DFT results

compound, space group, system, theory, remark, "orbital contribution to the transverse MR ratio (3-axis avg., B·λ = 100 T·nm) [%]", "orbital contribution to the transverse MR ratio (3-axis avg., B·λ = 1000 T·nm) [%]", three-axis-averaged longitudinal orbital magnetoresistance at Bλ = 100 T·nm [%], three-axis-averaged longitudinal orbital magnetoresistance at Bλ = 1000 T·nm [%]
SrPdGa3, Cmcm, "r2SCAN structure, axes c < a < b", r2SCAN + spin-orbit coupling + Boltzmann transport with a constant mean free path, not checked against measurements, 3.0, 56, 1.3, 23
Hf4CuP, P4/mcc, r2SCAN structure, LAK + Boltzmann transport with a constant mean free path, not checked against measurements, 5.6, 110, 2.6, 31
Hf6CoBi2, P-62m, r2SCAN structure, LAK + Boltzmann transport with a constant mean free path, not checked against measurements, 0.66, 27, 0.40, 19
SrNbO3, Pnma, "r2SCAN structure, axes a < c < b", PBEsol + Boltzmann transport with a constant mean free path, not checked against measurements, 0.47, 12, 0.22, 6.6
Lu3SnC, Pm-3m, r2SCAN structure, HSE06 + Boltzmann transport with a constant mean free path, not checked against measurements, 0.40, 17, 0.061, 2.1
Ti3Rh5, Pbam, "r2SCAN structure, axes c < a < b", r2SCAN + Boltzmann transport with a constant mean free path, not checked against measurements, 2.1, 42, 0.83, 16
CaBe2Ge2, P4/nmm, r2SCAN structure, HSE06 + Boltzmann transport with a constant mean free path, not checked against measurements, 2.0, 77, 0.86, 12
Cu5Sn2S7, C2, "r2SCAN structure, axes b < c < a", PBEsol + Boltzmann transport with a constant mean free path, not checked against measurements, 1.8, 41, 1.1, 24
ScRh6P4, P-6, r2SCAN structure, HSE06 + Boltzmann transport with a constant mean free path, not checked against measurements, 1.5, 31, 0.71, 12
YMgIn, P-62m, r2SCAN structure, r2SCAN + Boltzmann transport with a constant mean free path, not checked against measurements, 1.8, 97, 0.42, 10
Na3Hg2, P4_2/mnm, r2SCAN structure, LAK + Boltzmann transport with a constant mean free path, not checked against measurements, 5.5, 95, 3.0, 35
SrNiGe, Pnma, "r2SCAN structure, axes b < a < c", r2SCAN + Boltzmann transport with a constant mean free path, not checked against measurements, 0.88, 39, 0.48, 18
Li4RhH5, I4/mmm, r2SCAN structure, LAK + Boltzmann transport with a constant mean free path, not checked against measurements, 0.41, 18, 0.16, 4.8
LaRhIn, P-62m, r2SCAN structure, r2SCAN + Boltzmann transport with a constant mean free path, not checked against measurements, 3.1, 67, 1.8, 32
YAl2Si2, P-3m1, r2SCAN structure, LAK + Boltzmann transport with a constant mean free path, not checked against measurements, 0.67, 28, 0.63, 30
Pd2In3, P-3m1, r2SCAN structure, PBEsol + Boltzmann transport with a constant mean free path, not checked against measurements, 1.1, 35, 0.52, 12